## Mo2Co3Al (space group #194)
vdW-DF3-opt2 results
D(E) averaged from about 0.4 eV below to about 0.4 eV above EF: 1.328 states/eV per atom

## LiRuO3 (space group #167)
DFT (PBEsol) results
D(E) averaged from about 0.4 eV below to about 0.4 eV above EF: 0.615 states/eV per atom